Crystal & Space group & Functional & min. optical phonon freq. at Γ (imag. as negative) [cm-1] \\
\hline
GaBAsSb & R3m, rhombohedral & DFT-PBE & 31.34 \\
Ag2Li7N3 & R-3m, rhombohedral & MACE-MPA-0+D3(BJ) (machine-learned potential) & -196.5 \\